DFT results

compound	space group	system	method	electron affinity [eV]
Cd1 S2 Zn1	Cm	(010) surface plane, film 7.9 angstroms in thickness	PBEsol+D3	3.88